compound & space group & system & method & remark & result \\
\hline
Rh self-diffusion in bulk Rh & - & - & DFT-PBEsol & the same calculation in r2SCAN missed its lab check & vacancy formation energy Ev^f (Rh) 2.05 eV; formation energy of the Rh self-interstitial atom (SIA) 7.09 eV \\
OH-terminated amorphous SiO₂ (4.1 OH nm⁻²) & - & band of the O-H stretch of weakly hydrogen-bonded OH bonded to Si (one mode per cell) at the reacting site after the step O-H* + SiMe3Cl → O-SiMe3* + HCl, in-plane cell area of 1.5 nm² & r²SCAN+rVV10 & not checked against measurements; one small patch, and a learned potential made the glass; the product may have lower forms & IR intensity per cell with the field normal to the surface 6.4 km/mol \\
wet-etch step in which aqueous OH⁻ breaks the SiH-Si bond at a Si(111)-like corner of the H-capped Si10 cage & - & extra explicit H2O: 3, etchant: 1 mol/L, pathway: direct, no adduct & LC-ωPBE-D3(BJ)/SMD//B3LYP-D4 & this method missed its lab check & Gibbs free energy of association of the separated reactants into the reactant complex at 25 °C 30.2 kJ mol⁻¹; relative Gibbs free energy of transition state 1 at 25 °C (Si–O bond making, Si–Si bond breaking and H transfer, separated reactants = 0) 77.1 kJ mol⁻¹; Gibbs free energy of the intermediate (bond cleaved, new group on the central atom) relative to the separated reactants at 25 °C 47.8 kJ mol⁻¹; ΔG of TS2 vs. separated reactants (H transfer, 25 °C) 76.2 kJ mol⁻¹; free energy of the product complex with respect to the isolated reactants at 25 °C -32.6 kJ mol⁻¹ \\
diamond-cubic Ge & Fd-3m & interstitial Ti, in its lowest form at each charge & DFT-r2SCAN & - & relaxation volume in charge state +2 with the Fermi level at the valence band maximum 17.1 Å^3; relaxation volume ΔV_rel of the +2 charge state, Fermi energy at the conduction band edge 32.0 Å^3; linear strain dependence of the formation energy under in-plane biaxial tension on (001), defect charge +2, Fermi level pinned at the valence band edge -100 meV/%; strain derivative of the defect formation energy for uniaxial stress along [110] (tensile strain positive), charge state +2, EF at the VBM, minimum over defect orientations -51 meV/%; maximum strain derivative of the defect formation energy over orientations, uniaxial tension along [110], charge state +2, Fermi level at the VBM -47 meV/% \\
NaCl-type CaO & - & stress-free, space group Fm-3m, pseudocubic axes a ≤ b ≤ c & PBEsol on r²SCAN+rVV10 geometries & this method missed its lab check & ε∞,aa 3.85; ε∞ (E ∥ b) 3.85; high-frequency dielectric constant along c 3.85 \\
the aqueous equilibrium [NiF3(H2O)3]⁻ ⇌ [NiF3(OH)(H2O)2]²⁻ + H⁺ & - & - & ωB97M-V/C-PCM//B3LYP-D4 with no outer waters and a literature proton hydration energy & the same calculation in ωB97M-V/SMD missed its lab check; a species may have a lower form & −log Ka at 25 °C 17.3 \\
gas-phase conversion of RuCl₂(CO)₃ to Ru(SiH₃)Cl(CO)₃ via silylation by Si₂H₆ with release of SiH₃Cl & - & - & transition-state theory with Eckart tunneling on ωB97M-V//ωB97X-D3(BJ) & not checked against measurements; overstated, as the saddle lies below the reactants & log₁₀ of the rate coefficient in cm³ molecule⁻¹ s⁻¹ at 100 °C in the high-pressure limit -11.3; log₁₀ of the rate coefficient in cm³ molecule⁻¹ s⁻¹ at 200 °C in the high-pressure limit -12.2; log₁₀ of the rate coefficient in cm³ molecule⁻¹ s⁻¹ at 300 °C in the high-pressure limit -12.8; log₁₀ of the rate coefficient in cm³ molecule⁻¹ s⁻¹ at 400 °C in the high-pressure limit -13.1 \\
vitreous Al₂O₃ & - & reaction Al-O + H2O → Al-OH + H-O of one molecule with one Al-O bond, representative scissile bond of 1.78 Å, attacked Al center 5-fold coordinated by O, departing O 3-fold by Al, angled 129° and 136° from that bond & r²SCAN+rVV10 & this method missed its lab check on reaction energies; a learned potential made the glass; other bonds change too; the search is unsure in glasses with a metal; the attacked bond doesn't fully break & energy change on reaction, starting from the free gas and the gas-free glass (negative when favoured) 0.31 eV \\